Simulation summary

| Compound | Space group | System | expt. | Functional | Remark | Result |
|---|---|---|---|---|---|---|
| Pd6 Pt2 V1(100) surface | Fmmm | 3.8 Å thick | - | DFT-r2SCAN | - | mean distance to the nearest neighbour 2.509 Å; distance between the film's outermost nuclei 2.270 Å; shortest distance between two atoms 2.386 Å |
| Mo13 Ta2 | P-1 | neutral Ta on the Mo site (site 1 of 7), 30-atom host supercell, Mo-rich regime | - | PET-OMat-S (machine-learned potential) | - | formation energy 0.0 eV |
| Cd1 S4 Zn3(010) surface | Cm | 5.8 Å thick | - | DFT-r2SCAN | - | surface energy 0.5 J/m² |
| Sc2RhIn8 | P4/mmm | neutral In vacancy (site 3 of 3), 33-atom cell, from the pure elements | - | DFT-r2SCAN | doubtful: it includes the strain energy of another functional's geometry | formation energy 1.1 eV |
| RhNiP | P31m | S substituting for P (3-fold site), 1 in 9 | - | PET-OMAD-S (machine-learned potential) | - | substitution energy 1.1 eV |
| Zr2PtSi2Ge | Pmn21 | (100) surface, 4.0 Å film | - | DFT-r2SCAN | - | surface energy 1.5 J/m² |
| Bi1 O4 Ru1 | P21/c | - | - | MACE-MPA-0 (machine-learned potential) | without LO-TO splitting | highest zone-center phonon 600 cm⁻¹ |
| LaIrIn2 | Cmcm | - | - | PET-OMat-S (machine-learned potential) | - | formation energy -0.6 eV per atom |
| Ba1 Ge1 Pt1 Sr1 | R3m | Al at the Ge position, on 1 of 7 sublattice sites | - | DFT-HSE06 | - | substitution energy 0.3 eV |
| Ca1 Ge2 Ni1 Si1(100) surface | I4mm | 4.2 Å thick | - | DFT-PBEsol | - | work function 4.2 eV |
| K1 Nb1 O3 | Pm | La at the Nb position, on 1 of 6 sublattice sites | - | r2SCAN+D3(BJ) | - | calculated widest gap near the Fermi level 2.412 eV; calculated gap between filled and empty levels 0.000 eV |
| Ba2PdGa2 | C2/m | - | - | DFT-HSE06 | doubtful: it includes the strain energy of another functional's geometry | formation energy -0.5 eV per atom |
| Hf5 Mn4 Ru1 | P4/mmm | - | - | DFT-PBEsol | - | lowest optical phonon at the zone centre (negative if imaginary) 41.97 cm⁻¹ |
| NiCuF6 | R-3 | (11-20) surface, 7.3 Å film | - | r2SCAN+rVV10 | doubtful | ionization energy 9.1 eV |
| Al3 As3 Ga3 P1 Sb2 | Cm | - | - | B1WC | doubtful: it includes the strain energy of another functional's geometry | energy of mixing from GaAlPAs and GaAlSbAs in the R3m structure 0.066 meV/atom |
| Hf4 Se3 Ta4 Te1 | I4mm | - | - | r2SCAN+D3(BJ) | - | formation energy -0.8 eV per atom |
| K2HgSnSe4 | I-42m | - | K2HgSnSe4 (tetragonal): band gap = 2.01 eV | HISS | - | calculated band gap 2.8 eV |
| Ge1 Hf1 Mo1 | P31m | Sc at the Hf position, on 1 of 9 sublattice sites | - | r2SCAN+SOC | - | density of states within about 0.4 eV of the Fermi level 0.816 states/eV per atom |
| CsTl4I5 | Immm | (100) surface, 9.9 Å film | - | DFT-r2SCAN | - | ionization energy 5.4 eV |
| Hf4 N15 O1 Ta2 Zr10 | P1 | - | - | DFT-r2SCAN | - | density of states within about 0.4 eV of the Fermi level 0.275 states/eV per atom |
| Al1 N1 Zr2 | R-3m | neutral Zr vacancy, supercell of 52 atoms | - | optB88-vdW | - | density of states within about 0.4 eV of the Fermi level 0.399 states/eV per atom |
| Hg3 Se1 Te4 Zn2(010) surface | Imm2 | 6.6 Å thick | - | DFT-PBEsol | - | electron affinity 4.1 eV |
| ScCu5 | F-43m | Ta substituting for Sc, 1 in 4 | - | DFT-HSE06 | - | density of states within about 0.4 eV of the Fermi level 0.389 states/eV per atom |
| Cd5S2Se3 | Cm | neutral Se vacancy (site 2 of 3), 30-atom cell | - | DFT-PBEsol | - | calculated widest gap near the Fermi level 0.942 eV; calculated gap between filled and empty levels 0.942 eV |